Computed values

## SrTaZn4Sb4 (space group P2/m, no. 10)
MACE-MPA-0 (machine-learned potential) results
average volume per atom: 23.0 Å³/atom

## RbCuTe (space group P4/nmm, no. 129)
PET-OMAD-S (machine-learned potential) results
average volume per atom: 28.3 Å³/atom